Simulation summary

| Compound | Symmetry | Case | Method | Remark | Bulk modulus [GPa] |
|---|---|---|---|---|---|
| La$_{2}$FeIr$_{4}$Si$_{3}$ | P-4m2 | - | GGA-PBEsol | not the ground state | 178 |
| Ir8Pt | I4/mmm | - | PET-OMat-S (machine-learned potential) | - | 322 |
| Cr$_{4}$Zn$_{2}$CO | P-3m1 | - | r²SCAN | not the ground state; doubtful | 195 |
| BaZrO3 | Pm-3m | on the lattice of BaNpO3 | SevenNet-l3i5 (machine-learned potential) | - | 92 |
| In$_{2}$Ti$_{2}$O$_{7}$ | C2/m | - | vdW-DF | - | 117 |
| Y$_{2}$Zn$_{2}$Cd | P4/mbm | - | GGA-PBEsol | - | 69 |
| Cs2AgRhF6 | Fm-3m | - | PET-MAD-S 1.6 (machine-learned potential) | - | 53 |
| Zr$_{2}$PtPdGa$_{2}$ | P-6m2 | - | GGA-PBEsol | - | 155 |
| PtBiSe | Pmn2$_{1}$ | - | GGA-PBEsol | - | 105 |
| KNbSe$_{2}$ | P6$_{3}$/mmc | - | DFT-LDA | - | 70 |
| V$_{3}$Co$_{2}$Pt | P4/mmm | cell parameters taken from V$_{3}$Rh$_{2}$Pt | r²SCAN | - | 157 |
| PtBiS | P2$_{1}$3 | - | BEEF-vdW | - | 84 |
| ZrCuSi | P63/mmc | - | HSE12s | - | 147 |
| IrCuO4 | I41md | - | PET-OMat-S (machine-learned potential) | - | 184 |
| Y$_{6}$ScInN$_{8}$ | C2/m | - | SevenNet-0 (machine-learned potential) | - | 157 |
| UPdSn | P6/mmm | - | PET-OMat-S (machine-learned potential) | - | 85 |